Simulation summary

crystal  system  method  remark  result
AlMe3 adsorbed on amorphous Si3N4 with 4.3 NH2 and 4.3 NH per nm²  coverage 0.86 per nm², intact  r²SCAN+rVV10  one small patch, and a learned potential made the glass; the surface is metastable, as it has a lower form  shortest Al(adsorbate)-N(surface) bond length 2.04 angstrom; largest change in d(Al–C) from the free to the adsorbed molecule 0.038 angstrom
AlMe3 adsorbed on bare cubic TaN(100), distorted  associative (non-dissociative) adsorption at 0.65 nm⁻²  rev-vdW-DF2  the thin slab distorts; the surface is metastable, as it has a lower form  shortest Al(adsorbate)-N(surface) bond length 1.92 angstrom
AlEt3 adsorbed on TiN(111), with a full layer of NH in the places of the next N  associative (non-dissociative) adsorption at 1.08 nm⁻²  r²SCAN+rVV10  an idealized termination  shortest Al(adsorbate)-N(surface) bond length 2.04 angstrom; largest change in d(Al–C) from the free to the adsorbed molecule 0.058 angstrom